DFT results

Sc3ZnC2 (P6_3/mmc); DFT-r2SCAN; unscreened plasma energy of free electrons: 3.30 eV; least unscreened plasma energy over polarisations: 1.52 eV; lowest plasmon: 12.12 eV; plasmonic quality −ε1/ε2 at 633 nm: 0.04; sunlight absorbed by an opaque piece: 47 %; daylight through a 10 nm film: 29 %
Ag6AuIn (P-6m2); DFT-r2SCAN; unscreened plasma energy of free electrons: 6.96 eV; least unscreened plasma energy over polarisations: 6.56 eV; plasmonic quality −ε1/ε2 at 633 nm: 3.3; sunlight absorbed by an opaque piece: 15 %; daylight through a 10 nm film: 41 %; width of hyperbolic range: 0.00 eV
Hf4ON (I4_1md); DFT-r2SCAN; unscreened plasma energy of free electrons: 3.66 eV; least unscreened plasma energy over polarisations: 2.93 eV; lowest plasmon: 16.76 eV; sunlight absorbed by an opaque piece: 50 %; daylight through a 10 nm film: 35 %; width of hyperbolic range: 0.00 eV
PtSnSi (R-3m); DFT-r2SCAN; unscreened plasma energy of free electrons: 7.15 eV; least unscreened plasma energy over polarisations: 5.49 eV; lowest plasmon: 17.17 eV; plasmonic quality −ε1/ε2 at 633 nm: 1.0; sunlight absorbed by an opaque piece: 27 %; daylight through a 10 nm film: 32 %